Simulation summary

| Crystal | System | Functional | Remark | V(r = 0.5 Å) [eV] | V(r = 0.6 Å) [eV] | V(r = 0.7 Å) [eV] | V(r = 0.8 Å) [eV] | V(r = 0.9 Å) [eV] | V(r = 1 Å) [eV] |
|---|---|---|---|---|---|---|---|---|---|
| an isolated pair of neutral B and Lu atoms | lowest electronic state found, relative to the separate atoms | scalar-relativistic MP2 | not checked against measurements | 552.0 | 308.9 | 181.6 | 108.0 | 64.13 | 38.21 |